First-principles data

Q: What does DD-r2SCAN give for a Sc-for-Al substitution (ScAl) in corundum (Al₂O₃) (ground-state configuration in each charge state) (remark: not checked against measurements)?
A: The (1+/0) charge transition level above the VBM is 1.11 eV, the pressure coefficient of the (+1/0) transition level relative to the valence band maximum is -12 meV/GPa and the d[EC − ε(+1/0)]/dP is 62 meV/GPa.

Q: What does HSE06 on r2SCAN geometries give for substitutional As on the Ga site at the P-core undissociated 60° dislocation in GaP (space group #216) (Burgers vector 1/2⟨110⟩, line along ⟨110⟩, glide plane (111), core structure: glide set, with a 5/7 ring and a single period, one defect per 15.4 Å of line) (remark: not checked against measurements)?
A: The ground-state charge of the core-segregated defect with EF at the middle of the band gap is 0.00 e, the equilibrium charge state q in the bulk for EF = E_VBM + Eg/2 is 1 e, the charge transition level ε(+2/0) at the dislocation core, relative to the bulk VBM is 1.03 eV, the +2/+1 charge-state transition energy in the bulk crystal, away from the dislocation, referenced to the bulk valence band edge is 0.80 eV, the +1/0 charge-state transition energy in the bulk crystal, away from the dislocation, referenced to the bulk valence band edge is 1.19 eV and the 0/-1 charge-state transition energy in the bulk crystal, away from the dislocation, referenced to the bulk valence band edge is 2.19 eV.

Task: estimate the PBEsol on HSE06 geometries result for a H interstitial defect paired with a N-on-B antisite (Hᵢ–N_B) in hexagonal BN (at the measured lattice, charge -2, spin 1/2, about C1 symmetry, nucleus: N with 3 B at 1.43 to 1.47 Å, 3.06 Å from the atom with the most spin).
Answer: ¹⁴N Fermi contact hyperfine constant 5.20 MHz, axial part b of the ¹⁴N hyperfine interaction (A∥ = a_iso + 2b) 0.92 MHz and N↑ − N↓ in the atom's Voronoi cell 0.013 electrons

Task: estimate the DD-r2SCAN result for a P-for-Se substitution (PSe) in zinc-blende ZnSe (total magnetization (μB): 1 for q = 0, 0 for q = -1).
Answer: mass-weighted structural difference ΔQ = (Σ mi ΔR_i²)^½ between charge states 0 and -1 2.59 amu^½ Å and maximum displacement of any atom between the q = 0 and q = -1 geometries 0.17 Å

Task: estimate the r2SCAN with semicore states result for an O atom (bonded to 4 In at 2.02 to 2.24 Å) in amorphous ternary oxide containing indium and gallium in a mole ratio of 3 to 1 (melt-quench model no. 6, without defects) (remark: such values missed their lab check; a learned potential made the glass).
Answer: ¹⁷O quadrupole coupling C_Q (eQV_zz/h) -2.33 MHz

Q: What does PBEsol give for the band of the skeletal bend at N bonded to two C and Hf (mixed with the skeletal bend at Hf bonded to two N and two O; one mode per cell) at the reacting site before the step O-H* + (O)2Hf(NEtMe)2* → (O)3Hf(NEtMe)* + HNEtMe (earlier: Hf(NEtMe)4 binds at O-H and loses NEtMe as HNEtMe, then the grafted group loses NEtMe as HNEtMe to another O-H) on amorphous SiO₂ surface model (OH coverage = 4.1 nm⁻²) (computational cell 1.5 nm² in area) (remark: such values missed their lab check in r2SCAN+rVV10; one small patch, and a learned potential made the glass)?
A: The vibrational frequency in the harmonic approximation is 422 1/cm.

Q: What does LAK ΔSCF on r2SCAN geometries give for an O atom (neighbours In at 2.13 Å (which has 5 O), In at 2.29 Å (5 O), In at 2.32 Å (6 O), In at 2.33 Å (5 O); 2.4 Å from the defect) at an O vacancy (charge 0; the missing O was bonded to 3 In; nearest metals In at 1.9 Å, In at 1.9 Å, In at 2.5 Å, In at 3.0 Å and Ga at 3.4 Å) in amorphous In-Ga-Zn oxide (In:Ga:Zn = 3:2:1) (remark: not checked against measurements; a learned potential made the glass)?
A: The oxygen 1s core-level binding energy minus its mean value in the film without defects is -0.12 eV.

Q: What does PBEsol on rescaled r2SCAN geometries give for a freestanding 0.78 nm (111) film of OsAl (space group #221) (9 atomic planes thick, aluminum outermost on each side)?
A: The Fermi-level DOS per atom is 0.956 states/(eV atom).

Task: estimate the r2SCAN result for an ordered alloy with Se on 1 of 16 Si sites in Si (space group Fd-3m) (neutral Si15Se cell of symmetry R3m, in tension along [111], other stresses relaxed) (remark: the cell distorts with no load, and only one orientation of that was followed; a metastable form, as the cell has a lower one with no load).
Answer: E_strain at tensile strain ε = 1% 1.0 meV/atom, E_strain at tensile strain ε = 2.5% 6.1 meV/atom, E_strain at tensile strain ε = 5% 23.6 meV/atom, E_strain at tensile strain ε = 7.5% 51.6 meV/atom, E_strain at tensile strain ε = 10% 88.4 meV/atom and E_strain at tensile strain ε = 12.5% 132.2 meV/atom

Q: What does HSE06 give for SH added to a Si dangling bond backed by two N and one O, near the interface between Si₂N₂O and the (001) face of Si (a-Si₂N₂O side of interface 2, d = 3.4 Å) (remark: one site in one model; the site was built around H, so may be tight; a lower structure may be missing; its depth differs with its charge; not checked against measurements)?
A: The binding energy with respect to a gas-phase SH radical, positive when bound, with charge q = 0 before and after is 1.29 eV, the binding energy of SH (positive for bound) referenced to the free SH radical, EF at the valence-band maximum of Si is -0.50 eV, the ΔEb (positive if bound) vs. free •SH, EF = (E_VBM + E_CBM)/2 of Si is 0.07 eV and the energy released on binding a free SH radical, Fermi level at the conduction band minimum of Si is 0.63 eV.

Task: estimate the RPBE//rev-vdW-DF2 result for scission of surface-bound SiF₃N(CH₃)₂ into surface-bound N(CH₃)₂ and SiF₃ on the Co/Si termination of CoSi₂(110) (remark: a lower path, on which other bonds change too, may exist; the reactant is unbound in this method, so this means little).
Answer: transition-state energy relative to the adsorbed reactant 0.93 eV

Q: What does r2SCAN ΔSCF on r2SCAN+rVV10 geometries give for an N atom (bonded to 2 C and Si, and to Cu of the surface) of intact adsorbed SiH2(NEt2)2 on clean Cu(111) (at a coverage of 0.67/nm²) (remark: not checked against measurements)?
A: The core-level N 1s binding-energy shift (relative to N bonded to 2 C and Si in gaseous SiH2(NEt2)2, after adding the adsorbate-free surface's work function) is -0.06 eV, the initial-state part of the N 1s shift (relative to N bonded to 2 C and Si in gaseous SiH2(NEt2)2, after adding the adsorbate-free surface's work function) is 2.38 eV and the final-state (screening) part of the N 1s shift (relative to N bonded to 2 C and Si in gaseous SiH2(NEt2)2, after adding the adsorbate-free surface's work function) is -2.44 eV.